C₁₂H₁₂CdCl₂N₄ [P1̄]; r²SCAN+rVV10; avg. Bader vol. (Cd) 17.5 Å³; avg. Bader vol. (C) 9.5 Å³; avg. Bader vol. (N) 13.0 Å³; avg. Bader vol. (H) 5.7 Å³; avg. Bader vol. (Cl) 33.5 Å³